Computed values

## monoclinic HfO2 [P21/c], Si on Hf's site next to interstitial F
HSE06 results
remark: the host may rearrange around Si_Hf–F_i(0); Si_Hf–F_i can rearrange into a lower defect
metastable (+1/0) level relative to the valence band maximum: 0.15 eV
metastable donor ionization energy (+1/0): 5.53 eV